HISS run on F_O in amorphous In-Ga-Zn-O (In:Ga:Zn = 1:2:1), oxygen position formerly bound to gallium (1.84 Å), zinc (1.92 Å) and indium (2.10 Å) (remark: a learned potential made the glass; not checked against measurements; one site in one model) finished: energy of reaction of ½F₂ with the oxygen vacancy of charge 0 to give a filled site of charge +1 (Fermi level at the bottom of the conduction band, negative if energetically favourable) = -4.52 eV, energy of reaction of ½F₂ with the oxygen vacancy of charge +2 to give a filled site of charge +1 (Fermi level at the bottom of the conduction band, negative if energetically favourable) = -5.06 eV
RPBE//rev-vdW-DF2 run on the reaction Co(EtCp)2(g) + Al(CH3)3(g) → CoAl(s) + 31/14 cyclo[C(CHCH3)CHCHCHCH](g) + 23/14 H2(g) + 3/2 CH4(g) (remark: this method missed its lab check, putting depositions too far uphill) finished: ΔE_el for the reaction = 0.22 eV, ΔG at 200 °C with each gas at 1 bar = -2.02 eV, ΔG at 300 °C with each gas at 1 bar = -2.41 eV, ΔG at 400 °C with each gas at 1 bar = -2.80 eV
LAK on r2SCAN geometries run on amorphous phase of In-Ga-Zn-O with 1:1:2 cation stoichiometry, Ga atom (bonded to 4 O; 3.88 Å from the defect) at an O vacancy holding one H (charge +1; as H on metal; the missing O was bonded to 1 In and 2 Zn; nearest metals Zn at 1.8 Å, In at 2.0 Å, Zn at 2.8 Å, Zn at 2.9 Å and Zn at 3.0 Å) (remark: such values missed their lab check; a learned potential made the glass) finished: C_Q(⁷¹Ga) = 22.0 MHz
DFT-r2SCAN run on N occupying the oxygen site in a-Ga₂O₃, 3-fold O site, pre-defect bonds to Ga of 1.85/1.85/1.96 Å (remark: a learned potential made the glass; not checked against measurements, and a related check on crystals missed; one site in one model) finished: transition level (+/-) above E_v = 1.35 eV
LAK on r2SCAN geometries run on amorphous In-Ga-Zn oxide (In:Ga:Zn = 3:1:2), O atom (bonded to 2 In and 1 Zn; 3.14 Å from the defect) at an O vacancy holding one H (charge +1; as H on metal; the missing O was bonded to 2 In, 1 Ga and 1 Zn; nearest metals In at 2.0 Å, In at 2.2 Å, Ga at 2.3 Å, Zn at 2.9 Å and Ga at 3.3 Å) (remark: such values missed their lab check; a learned potential made the glass) finished: ¹⁷O quadrupole coupling constant (C_Q) = 3.65 MHz
rev-vdW-DF2 run on bare W(110) substrate, ordered monolayer of the phosphonic acid C18H39O3P (R-PO(OH)2 → RPO3* + H2, R = octadecyl), coverage 3.54 molecules nm⁻², 1 per surface cell (remark: this kind of calculation missed its lab check; such changes were mostly too negative) finished: work function shift ΔΦ on coating = -1.61 eV
DFT-r2SCAN run on β-Si₃N₄, boron incorporated on the silicon sublattice complexed with carbon incorporated on the silicon sublattice, charge +1, Cs symmetry, local vibrational mode: the 4th highest of 4 found about its light atoms, mostly of atoms other than the defect's C and B, in a phonon gap (remark: further local modes may be missing) finished: kinetic energy distribution (KED) fraction for the more strongly contributing of 2 N atoms located 1.59 Å from the defect B = 0.45, kinetic energy distribution (KED) fraction for the more weakly contributing of 2 N atoms located 1.59 Å from the defect B = 0.11, fraction of the mode's kinetic energy on a nearby Si atom = 0.11, mode kinetic energy fraction on the defect B = 0.09, squared amplitude of the normalised mass-weighted eigenvector on one N atom at a distance of 1.58 Å from the defect B = 0.07
rev-vdW-DF2 run on CHCCHCHCHO adsorbed on Mo(110) finished: change in zero-point energy upon adsorption = 0 eV, net Bader charge of the adsorbate = -2.10 e, work-function difference between the surface with and without the adsorbate, one adsorbate per 1.12 nm² = -0.55 eV, upper end of the adsorbate's harmonic vibrational spectrum = 3076 cm⁻¹
binary-encounter-Bethe (BEB) theory on Hartree-Fock orbitals with an ωB97M-V threshold run on gaseous WHF3, name: trifluorohydridotungsten (remark: not checked against measurements; Hartree-Fock's electronic state may differ from DFT's) finished: electron-impact total ionization cross section (TICS) at 10 eV = 0.0922 Å², electron-impact total ionization cross section (TICS) at 12 eV = 0.308 Å², electron-impact total ionization cross section (TICS) at 15 eV = 0.682 Å², electron-impact total ionization cross section (TICS) at 20 eV = 1.64 Å², electron-impact total ionization cross section (TICS) at 30 eV = 3.97 Å², electron-impact total ionization cross section (TICS) at 50 eV = 6.22 Å²
r2SCAN+rVV10 run on Al₂O₃(0001) (α phase, clean surface), surface Al atom (bonded to 5 O; 1.5 Å below the adsorbate-free surface's top heavy atom) beside reacted SiHMe3 (split into C2H7Si (on Al and O) and CH3 (on Al)), adsorbed at an areal density of 0.73/nm² (remark: other products may be lower) finished: d_min(Al–O) = 1.82 Å, largest bonded Al–O distance = 1.88 Å
LAK on r2SCAN geometries run on amorphous phase of In-Ga-Zn-O with 3:2:1 cation stoichiometry, Ga atom (neighbours O at 1.84, 1.84 and 1.86 Å; nearest metal In at 2.87 Å; 1.82 Å from the defect) with the most spin in its sphere at an O vacancy (charge +1; the missing O was bonded to 3 In and 1 Ga; nearest metals Ga at 1.8 Å, In at 2.3 Å, In at 2.6 Å, In at 2.7 Å and In at 3.7 Å) (remark: a learned potential made the glass; this form is never the stable one in HSE06) finished: s-orbital spin population in the atom's PAW sphere = 0.097 electrons, p spin population ρ_p inside the atom's PAW sphere = 0.095 electrons, d component of the site-projected spin magnetisation (PAW sphere) = 0.002 electrons
RPBE//rev-vdW-DF2 run on Cu(hfac)2 adsorbed on Al-terminated θ-CuAl2(001) precovered with 2.7 C2H5 per nm², 1.83 nm² cell, hfac: hexafluoroacetylacetonate (remark: the same calculation in rev-vdW-DF2 missed its lab check on clean surfaces; the surface itself rearranges; it may split as it lands) finished: ΔE_ads (negative for stable adsorption) = -1.58 eV
r2SCAN+rVV10//rev-vdW-DF2 run on the reaction Rh(CH2CHCH2)3(g) → Rh(s) + 21/4 C(s) + 15/4 CH4(g) (remark: this method missed its lab check, putting depositions too far uphill) finished: ΔE_el for the reaction = -5.40 eV, ΔG at 200 °C with each gas at 1 bar = -7.09 eV, ΔG at 300 °C with each gas at 1 bar = -7.41 eV, ΔG at 400 °C with each gas at 1 bar = -7.71 eV
HSE06 on r2SCAN geometries run on an extra Tl atom in organosilicate glass (SiCOH) with two methyl groups to three Si, charge +1, mean over cells (remark: not checked against measurements; the glass is a bond-switching model) finished: ΔE‡ for 10 Å migration from the lowest-energy site = 0.78 eV
harmonic transition-state theory on rev-vdW-DF2 run on elementary step HN(CH₃)₂* + * → N(CH₃)₂* + H* on Mo₃Si(110) with Si termination (remark: this method missed its lab check on barriers) finished: log10(k_f/s⁻¹) at 200 °C = 3.7, log10(k_f/s⁻¹) at 300 °C = 5.4, log10(k_f/s⁻¹) at 400 °C = 6.6, log10 of the reverse reaction rate per site in s⁻¹ at unit coverages and 300 °C = 6.3, log10 of the fraction of gas-phase collisions with the surface that lead to reaction at 300 °C = -2.0
scalar-relativistic r2SCAN run on isolated neutral S–Ca atom pair, lowest-energy electronic state found finished: HOMO energy at 0.45 Å = -2.56 eV, HOMO energy at 0.5 Å = -2.96 eV, HOMO energy at 0.6 Å = -3.47 eV, HOMO energy at 0.7 Å = -4.05 eV, HOMO energy at 0.8 Å = -4.16 eV, HOMO energy at 0.9 Å = -2.30 eV
DFT (LDA) run on polar orthorhombic Hf₀.₅Zr₀.₅O₂ with Ge substituting for 6.25% of the cations, Hf₁₅Zr₁₅Ge₂O₆₄ SQS (one configuration), (001) film, in-plane strain -2% biaxial, single domain, long axis labelled 1, polarization axis labelled 3 with its sense taken from the fluorite parent (remark: not checked against measurements) finished: elastic stiffness C11 = 439 GPa, elastic stiffness C22 = 404 GPa, elastic stiffness C33 = 424 GPa, elastic stiffness C23 = 155 GPa, elastic stiffness C13 = 142 GPa, elastic stiffness C12 = 197 GPa
r2SCAN + a Boltzmann size-effect model run on intermetallic PtAg₃ in Pm3̄m, cubic, orientation-averaged, single crystal, diffuse surface scattering (p = 0) (remark: not checked against measurements; its bulk resistivity comes from a calculation that missed its lab check) finished: square-wire resistivity at 295 K and 5 nm linewidth = 23.3 μΩ cm, square-wire resistivity at 295 K and 10 nm linewidth = 13.1 μΩ cm, square-wire resistivity at 295 K and 20 nm linewidth = 7.85 μΩ cm, square-wire resistivity at 295 K and 50 nm linewidth = 4.63 μΩ cm
LAK on r2SCAN geometries run on amorphous phase of In-Ga-Zn-O with 4:2:3 cation stoichiometry, O atom (bonded to 3 In and 1 Zn; to 3 In without the defect; 3.03 Å from the defect) at an O vacancy holding one H (charge -1; as H on metal; the missing O was bonded to 1 In, 1 Ga and 2 Zn; nearest metals Zn at 1.6 Å, In at 2.0 Å, In at 2.2 Å, Zn at 2.3 Å and Ga at 3.0 Å) (remark: such values missed their lab check; a learned potential made the glass; it may ionize in a larger cell; metals trap two of the electrons, and in HSE06 such forms are almost never as stable as charge +1) finished: ¹⁷O quadrupole coupling constant (C_Q) = 3.30 MHz
transition-state theory with Eckart tunneling on PW6B95-D3(BJ)//ωB97X-D3(BJ) run on the gas-phase protolysis GeH4 + N2H4 → GeH3NHNH2 + H2 (remark: the same calculation in ωB97M-V missed its lab check on rates) finished: base-10 logarithm of the limiting high-pressure rate constant k_∞ in cm³ molecule⁻¹ s⁻¹ at 100 °C = -39.7, base-10 logarithm of the limiting high-pressure rate constant k_∞ in cm³ molecule⁻¹ s⁻¹ at 200 °C = -34.0, base-10 logarithm of the limiting high-pressure rate constant k_∞ in cm³ molecule⁻¹ s⁻¹ at 300 °C = -30.3, base-10 logarithm of the limiting high-pressure rate constant k_∞ in cm³ molecule⁻¹ s⁻¹ at 400 °C = -27.6
PBE0-D3(BJ)//ωB97X-D3(BJ) run on gas-phase dipolar dissociation e⁻ + SbF → Sb⁺ + F⁻ + e⁻ (remark: not checked against measurements; an atom's spin-orbit lowering may be too small) finished: thermodynamic threshold energy at 0 K = 9.59 eV
detailed balance with unit sticking on rev-vdW-DF2 run on HF/β-Mo₂N(001) (mixed Mo/N termination) (remark: this method missed its lab check on binding energies) finished: log₁₀ of the desorption rate coefficient in s⁻¹ at 200 °C = 9.6, log₁₀ of the desorption rate coefficient in s⁻¹ at 300 °C = 10.4, log₁₀ of the desorption rate coefficient in s⁻¹ at 400 °C = 11.0
r2SCAN-D4//ωB97X-D3(BJ) run on the gas-phase dissociative ionization e⁻ + Zr(NCO)(OMe)3 → Zr(OMe)3 + NCO⁺ + 2 e⁻ (remark: not checked against measurements) finished: thermodynamic threshold energy at 0 K = 16.84 eV
rev-vdW-DF2 run on amorphous SiO₂ with 4.1 OH/nm², band of the O-H stretch of hydrogen-bonded OH bonded to Si (the lower in wavenumber of 2 such; one mode per cell), cell area 1.5 nm² (remark: not checked against measurements; one small patch, and a learned potential made the glass) finished: infrared intensity I_⊥ (per cell, field perpendicular to the surface plane) = 0.1 km/mol